Computed values

Hf<sub>2</sub>MgO<sub>5</sub> (space group Cmcm, #63)
functional: HSE06 hybrid DFT
net magnetic moment μ: 0.00 μ_B/atom

EuMoO<sub>4</sub> (space group I4<sub>1</sub>/a, #88), (001) facet
functional: r2SCAN+U
surface energy γ: 0.57 J/m2

TiGe2O6 (space group P42/mnm)
functional: r2SCAN+rVV10
bulk elastic modulus: 252 GPa

GaLaSn (space group Cmcm, #63)
functional: r2SCAN+rVV10
bulk elastic modulus: 56 GPa

Pb<sub>31</sub>Se<sub>32</sub>W (space group Fmm2, #42)
functional: HSE06 hybrid DFT
computed energy band gap: 0.00 eV

Cu<sub>3</sub>O<sub>6</sub>Ru (space group R-3, #148)
functional: r2SCAN meta-GGA
shear modulus G: 71 GPa
Young modulus: 186 GPa

Li2PdAl (space group F-43m), (100) surface
functional: DFT (PBEsol)
surface energy γ: 1.17 J/m2

NiPdSi<sub>2</sub> (space group Pmc2<sub>1</sub>, #26), (110) facet
functional: the study of adsorption in HSE06+D4 (starting from r2SCAN's structures)
adsorption energy of hydrogen from HSE06 with the D4 dispersion correction: -0.74 eV
CO adsorption energy (HSE06+D4): -1.02 eV
HSE06+D4 adsorption energy difference ΔE_H* − ΔE_CO*: 0.28 eV

hP12-B<sub>2</sub>W
functional: r2SCAN meta-GGA
density ρ: 12.45 g/cm3
energy relative to competing phases: 34 meV atom⁻¹
atomisation energy per atom: 7.12 eV/atom
total density of states (TDOS) at E<sub>F</sub>: 0.25 per eV per atom
experiment: B2W (hexagonal): density 12.75 g/cm³

BiInS<sub>2</sub>Se (space group Pnma, #62), neutral v<sub>In</sub> center, indium chemical potential at its upper limit
functional: r2SCAN meta-GGA
E<sub>f</sub>: 4.11 eV

Ga7Ti8AsF48 (space group P-1)
functional: r2SCAN+U
bulk elastic modulus: 29 GPa

Mg23Zn8FeTe32 (space group P-42m)
functional: r2SCAN+rVV10
atomic volume: 31.9 Å³ per atom

Bi<sub>6</sub>MoO<sub>12</sub> (space group R-3, #148)
functional: r2SCAN meta-GGA
static dielectric constant ε<sub>0</sub>: 77.4

Cu2ZnSnSeS3 (space group Cm)
functional: HSE06 hybrid DFT
computed energy band gap: 1.00 eV

CuTa<sub>2</sub> (space group I4/mcm, #140)
functional: DFT (PBEsol)
shear modulus G: 97 GPa
Young modulus: 253 GPa

As<sub>2</sub>Se<sub>6</sub>Te (space group C2/m, #12), (101) facet
functional: r2SCAN+D4
E<sub>vac</sub> − E<sub>F</sub>: 5.06 eV